First-principles data

At the r²SCAN+D3(BJ)-ATM+SOC level, a Si<sub>Sb</sub> center in CdInSbTe (R3m) (1 out of 7) (remark: doubtful: it includes the strain energy of another functional's geometry) shows a substitution energy of 1.37 eV. At the HSE level, an As<sub>N</sub> center (site 5 of 6) in scandium gallium aluminum nitride (Sc<sub>2</sub>GaAl<sub>3</sub>N<sub>6</sub>) (P3m1) (1 out of 24) (remark: doubtful: it includes the strain energy of another functional's geometry) shows a substitution energy of 6.18 eV. At the r²SCAN level, a N<sub>C</sub> center in Ti<sub>2</sub>TlC MAX phase (1 out of 8) shows a substitution energy of -1.76 eV. At the HSE level, N substituting for O (site 1 of 2) in Ti2O3 (Immm) (1 in 27) (remark: doubtful: the cells may differ in a second way, such as a distortion that only some of them made, so their differences needn't come from the stated change) shows a substitution energy of 2.12 eV.